DFT results

Crystal  Symmetry  System  Method  Remark  Result
O vacancy near the amorphous HfO2/amorphous InGaZnO4 interface  -  0.0 Å deep in the a-HfO2 layer measured from interface 1, bonded to 2 Hf, 1 In and 1 Zn  HSE06  one site in one model  net spin moment (charge state +2) 0.00 μB; shortest distance across the vacancy, Zn-Hf (charge state +2) 3.15 Å
gas-phase DI process e⁻ + Mg(SH)2 → 2e⁻ + Mg(SH)⁺ + SH  -  -  CCSD(T)//ωB97X-D3(BJ)  not checked against measurements  thermochemical threshold energy at 0 K 10.85 eV
amorphous InGaZnO4 of low density (5.53 g/cm³)  -  In atom (bonded to 6 O at 2.11 to 2.25 Å), defect-free, quenched sample 7  r2SCAN with semicore states  such values missed their lab check, which had only other elements; a learned potential made the glass  quadrupole coupling C_Q of ¹¹⁵In -120 MHz
gaseous Rh(PMe3)  -  name: (trimethylphosphine)rhodium  ωB97M-V//ωB97X-D3(BJ)  not checked against measurements  vertical ionization energy 6.29 eV; adiabatic ionization energy 6.09 eV
gas-phase dissociative ionization e⁻ + SiH2(NMe2)2 → SiH(NMe2)2⁺ + H + 2 e⁻  -  -  ωB97M-V//ωB97X-D3(BJ)  not checked against measurements  thermochemical threshold energy at 0 K 9.28 eV
surface reaction Zn(C2H5)(ads) + MoO2Br2(ads) → Zn(C2H5)Br(ads) + MoO2Br(ads) on Mo(110)  -  -  optB88-vdW//rev-vdW-DF2  the same calculation in rev-vdW-DF2 missed its lab check; only an estimate, as no saddle converged; a reactant or product has no intact minimum  activation barrier from the separately adsorbed reactants 1.16 eV
an O vacancy with added 2 H near the interface of amorphous HfO2 on amorphous InGaZn4O7  -  6.7 Å into the amorphous InGaZn4O7 from interface 1  HSE06  one site in one model; shallow levels aren't counted; the passivant doesn't stay bonded at the defect; includes a wider rearrangement of the stack  stable charge across the gap of amorphous InGaZn4O7 4 e
gas-phase ion-pair formation e⁻ + InMe(NEtMe) → InMe⁻ + NEtMe⁺ (rearranged) + e⁻  -  -  ωB97M-V//ωB97X-D3(BJ)  not checked against measurements  thermochemical threshold energy at 0 K 6.12 eV
ScRuSi  Pnma  -  PBEsol + Boltzmann transport  the same calculation in r2SCAN missed its lab check; the mean free path is too short for Boltzmann transport to be reliable  electron mean free path at 295 K, as ρλ over the phonon-limited resistivity (along a) 1.95 nm; electron mean free path at 295 K, as ρλ over the phonon-limited resistivity (along b) 2.25 nm; electron mean free path at 295 K, as ρλ over the phonon-limited resistivity (along c) 1.96 nm; current-weighted electron mean free path at 295 K (along a) 2.19 nm; current-weighted electron mean free path at 295 K (along b) 2.48 nm; current-weighted electron mean free path at 295 K (along c) 2.16 nm
bixbyite In2O3  No. 206  arsenic on the indium site, S6 site of the In sublattice, net charge +2  r²SCAN  -  distance from As to O (the 6 nearest O) 1.89 Å; stretching force constant between As and O (the 6 nearest O) 4.1 eV/Å²
slab model of the monoclinic Hf0.5Zr0.5O2 (110) surface (P21/c, free-standing, 8 cation layers)  -  Hf and Zr alternating from plane to plane, clean and uncapped  r2SCAN on r2SCAN+rVV10 geometries  not checked against measurements  surface energy (mean of both faces) 1.6 J/m2; energy relative to the bulk monoclinic (P21/c) phase 469.9 meV per cation; energy of the crystal that it was cut from relative to the bulk monoclinic (P21/c) phase 0.3 meV per cation; magnitude of the difference between its faces' vacuum levels 0.05 eV
the gas-phase ion-pair formation e⁻ + BMeBr2 → BBr2⁺ + CH3⁻ + e⁻  -  -  CCSD(T)//ωB97X-D3(BJ)  not checked against measurements  thermochemical threshold energy at 0 K 11.50 eV
anatase TiO2  -  manganese on the titanium site, energetically preferred configuration in each charge state  DD-r2SCAN  the supercell may bias an open shell's anisotropy; not checked against measurements  slope of the formation energy with tensile biaxial strain in the (001) plane (charge -2, Fermi level at the valence band top) -177 meV/%; slope of the formation energy with tensile strain under uniaxial stress along [100] (charge -2, Fermi level at the valence band top) -71 meV/%
CH3C(O)CHCCH2 adsorbed on Si-terminated NiSi2(111)  -  -  optB88-vdW//rev-vdW-DF2  the same calculation in rev-vdW-DF2 missed its lab check on binding energies  harmonic free energy of adsorption at 10 Pa (200 °C) -1.23 eV; harmonic free energy of adsorption at 10 Pa (300 °C) -0.90 eV; harmonic free energy of adsorption at 10 Pa (400 °C) -0.58 eV
α-quartz SiO2  -  interstitial gold atom, overall spin moment 1 μB when the defect charge is 0, 0 μB when it is -1, metastable arrangement when it is 0  HISS  one charge is never the lowest (negative U); this method missed its lab check  transition level above valence band (0/-1) 3.92 eV; transition level below conduction band (0/-1) 5.06 eV
third transition state in the aqueous cleavage of the Si-N bond of Si(NH2)2F-NHSiH3 (a cluster model of silicon nitride) by HF with H3PO4  -  3 further explicit waters, etchant at 1 mol/L, its parts already together, associative path; at this point: Si-O forms  ωB97M-V/SMD//B3LYP-D4  -  Si-N Wiberg bond order (bond to the leaving group) 0.76; intrinsic atomic orbital charge on the central Si 1.87 e; intrinsic atomic orbital charge on the leaving N -1.20 e; Si-O Wiberg bond order (forming bond) 0.11